Calculated properties

We ran WC on Au(In) in hexagonal InNi3 (sublattice concentration 1/6) and found that its electronic density of states near the Fermi level (within about 0.4 eV) is 1.233 states/eV per atom, its spin polarisation near the Fermi level is -28.09 %, its cell spin magnetic moment is 4.269 μ_B and its largest on-site spin moment is 0.263 μ_B.
When LiK7O4 in P-43m, #215 is calculated with PBEsol+D3(BJ) (remark: doubtful: it includes the strain energy of another functional's geometry), the formation energy per atom is -1.18 eV atom⁻¹.
We ran r2SCAN+D4 on Sb(Al)[0] (site 1 of 2) in Al3GaIn2Sb6 in Pmm2, #25 (vs. pure elements, 48 atoms/cell) and found that its formation enthalpy is 1.90 eV.
We ran HSE06 on a MoTaN2(11-20) slab in P-6m2, #187 (4.3 Å thick film) (remark: doubtful: it includes the strain energy of another functional's geometry) and found that its surface formation energy is 2.77 J/m^2.
We ran MACE-MPA-0 (machine-learned potential) on an In3SbS6(010) slab in P2_1/m, #11 (3.8 Å thick film) and found that its surface formation energy is 0.19 J/m^2.
We ran LDA on NbZr4C5 in I4/mmm, #139 and found that its electronic density of states near the Fermi level (within about 0.4 eV) is 0.231 states/eV per atom.
We ran PBEsol on Ag2CuY3 in P4/mmm, #123 and found that its bulk modulus B_0 is 76 GPa.
When Ir(V) (12-fold site) in V3B2 in P4/mbm, #127 (sublattice concentration 1/18) is calculated with r2SCAN, the electronic density of states near the Fermi level (within about 0.4 eV) is 0.406 states/eV per atom.
When ZrTe3 in P21/m is calculated with r2SCAN+D3(BJ), the average distance between each Te atom and its closest neighbour is 2.883 Å.
We ran r2SCAN+rVV10 on Sn4Ge4Se7S in P1 and found that its mean bond length at the Se site for 3-fold coordination is 2.669 Å.
When a Ga3Co4Ta(100) slab in I4/mmm, #139 (4.1 Å thick film) is calculated with HSE06 (remark: doubtful: it includes the strain energy of another functional's geometry), the surface formation energy is 1.61 J/m^2.
We ran PET-MAD-S 1.6 (machine-learned potential) on the (110) surface of Fr2Se in Fm-3m (8.9 Å film) and found that its surface formation energy is 0.18 J/m^2.